Computed values

r²SCAN+rVV10 gives a WSe2(0001)/PbI2(0001) [4H polytype] junction an ideal work of separation (W_sep) of 0.210 J m⁻², a shortest distance across the interface of 3.75 Å and an interfacial dipole of 0.0487 eV.

r²SCAN+rVV10 with HSE06 band edges gives TeO2(110) on SrMg2As2(0001) a ΔE_v (TeO2 relative to SrMg2As2) of -2.05 eV and a ΔE_c (TeO2 relative to SrMg2As2) of 0.220 eV.

r²SCAN+rVV10 predicts that an In(110)/Nb3Sn(100) junction has an ideal work of separation (W_sep) of 2.53 J m⁻², a shortest distance across the interface of 2.84 Å and a contact potential difference V_CPD of 0.406 eV.

r²SCAN+rVV10 with HSE06 band edges predicts that HfS2(0001) on Mg2Ge(110) has a ΔE_v (HfS2 relative to Mg2Ge) of -1.60 eV and a ΔE_c (HfS2 relative to Mg2Ge) of -0.172 eV.

r²SCAN+rVV10 gives P63/mmc Ta4AlC3(0001) on R-3m Sb(0001) an ideal work of separation (W_sep) of 1.87 J m⁻², a shortest distance across the interface of 2.74 Å and a contact potential difference V_CPD of 0.681 eV.

HSE06 with r²SCAN's spin-orbit shift predicts that a ZrS2/Mo0.75W0.25Se2 van der Waals heterostructure has a calculated E_g(Mo0.75W0.25Se2) of 1.78 eV and a calculated E_g(ZrS2) of 1.98 eV.

r²SCAN+rVV10 gives P-3m1 Ni2In3(01-11) on F-43m BeSe(110) (remark: this method failed a lab check: work of separation) an ideal work of separation (W_sep) of 0.425 J m⁻².

r²SCAN+rVV10 with HSE06 band edges predicts that TiW(100) [bcc (100)] on PtO2(110) (remark: this method failed a lab check: a barrier's change between two metals on one substrate) has an n-type Schottky barrier of 1.12 eV and a p-type Schottky barrier of 0.992 eV.

r²SCAN+rVV10 with HSE06 band edges predicts that IrO2(100) on CdZnTe2(100) [zincblende (110)], lattice match 2 (remark: this method failed a lab check: a barrier's change between two metals on one substrate) has an n-type Schottky barrier of 1.27 eV and a p-type Schottky barrier of 0.261 eV.

r2SCAN predicts that the HfB2/InGaAs2(001) metal-semiconductor junction has an areal energy density of the interface of 2.04 J m⁻².

r²SCAN+rVV10 predicts that W(110) on ZrO2(210) (polar orthorhombic hafnia structure) has an interlayer distance at the interface of 1.88 Å.

r²SCAN+rVV10 with HSE06 band edges predicts that I-42m Cu2CdGeTe4(103) on P63/mmc MoS2(0001) has a ΔE_v (Cu2CdGeTe4 relative to MoS2) of 0.894 eV and a ΔE_c (Cu2CdGeTe4 relative to MoS2) of -0.0272 eV.